DFT results

Task: estimate the RPBE result for In substituting for Sn (site 2 of 2) in MgCdSn2O6 (R3) (12.5% In) (remark: doubtful).
Answer: total magnetization of the cell 1 μ_B and max. atomic spin moment ms 0.085 μ_B

Q: What does DFT (LDA) give for the (100) surface of MgZn2Te3 (Imm2) (8.7 Å film)?
A: The electron affinity (EA) is 3.66 eV.